## B2PN, sheet, -0.8% uniaxial strain along a shortest lattice vector
PBEsol results
reciprocal of the direction-averaged inverse hole effective mass: 0.300 m0
strain energy per atom: 1.212 meV per atom
in-plane uniaxial stress (+ tensile, − compressive): -1.358 N/m

## KLiTa2O6 (R3, No. 146)
mBJ results
reciprocal of the direction-averaged inverse hole effective mass: 1.918 m0

## BaMgMoWO8 (I-4, No. 82)
r2SCAN results
remark: doubtful
reciprocal of the direction-averaged inverse hole effective mass: 1.971 m0

## RbCdF3 (Pm-3m, No. 221)
LDA results
remark: doubtful
reciprocal of the direction-averaged inverse hole effective mass: 0.847 m0

## Li2CdZnF6 (R3, No. 146), -1.5% equibiaxial strain in (11-20), other strain components zero
vdW-DF2 results
remark: doubtful
reciprocal of the direction-averaged inverse hole effective mass: 4.133 m0

## H2Mg2SiO5 (Imm2, No. 44), +2% biaxial strain parallel to (001)
r2SCAN results
remark: doubtful
reciprocal of the direction-averaged inverse hole effective mass: 6.251 m0

## rhombohedral perovskite LaGaO3, uniaxial strain ε = +0.75% along [0001]
LDA results
remark: doubtful
reciprocal of the direction-averaged inverse hole effective mass: 1.588 m0

## Al2AsSb (R3m, No. 160), -1.6% biaxial strain parallel to (0001)
PBE+D3 results
reciprocal of the direction-averaged inverse hole effective mass: 0.191 m0
direction-averaged in-plane stress σ_ip (positive for tension): -2.165 GPa

## Li3BiO4 (Pmn21, No. 31)
BLYP results
reciprocal of the direction-averaged inverse hole effective mass: 1.134 m0

## InAl2P2As (P3m1, No. 156)
revPBE+D3(BJ) results
reciprocal of the direction-averaged inverse hole effective mass: 0.247 m0

## W4Se5Te3 (Cm), +0.8% biaxial strain in the (100) plane
rev-vdW-DF2 results
reciprocal of the direction-averaged inverse hole effective mass: 0.876 m0

## ScPb2NbO6 (Amm2, No. 38), -1.5% equibiaxial strain in (001), other strain components zero
PBEsol results
reciprocal of the direction-averaged inverse hole effective mass: 0.533 m0
strain energy per atom: 6.356 meV per atom
direction-averaged in-plane stress σ_ip (positive for tension): -4.937 GPa